According to GW (G0W0 from HSE06), ordered Sb2S1.5SeTe0.5 (space group P3m1, No. 156) (uniaxial ε_[1-100] = +1.5%, ε_⊥ = 0) has a calculated bandgap energy of 0.71 eV.
According to DFT (PBEsol), Al8Cu4Np (space group I4/mmm, No. 139) (+4.5% biaxial strain parallel to (001)) has a calculated bandgap energy of 0.00 eV.